compound & symmetry & system & theory & result \\
\hline
Fe5B2 & C2/c & (11-1) surface & r2SCAN+rVV10 & work function Φ 4.36 eV \\
Ti₃Sn₇O₂₀ & Cmmm & - & hybrid DFT (HSE06) & calculated band gap 3.73 eV \\